Simulation summary

HfTiO4 (space group I-4m2) / DFT (PBEsol) / cell length a: 3.869 angstrom / lattice parameter c: 10.04 angstrom / density: 6.419 g/cm^3 / mean NN distance: 1.974 angstrom / min. internuclear distance: 1.965 angstrom [experimental value: HfTiO4 (Pbcn): density 7.21 g/cm³]
InGaO3 (space group Cm) / DFT (PBE) / cell length a: 12.89 angstrom / b: 3.276 angstrom / lattice parameter c: 6.138 angstrom / conventional-cell β: 101.2 deg
rock-salt NaCl (space group Fm-3m) / DFT (PBEsol) / cell length a: 5.594 angstrom [experimental value: a = 5.65 Å]
TiSiC2 (space group P3m1), P substituting for C (site 6 of 6), 1 in 24 / DFT (PBEsol) / cell length a: 3.189 angstrom / lattice parameter c: 16.08 angstrom / average of the 4 shortest interatomic distances from the doping site: 2.246 angstrom / ΔV_atom/V_atom: 2.065 %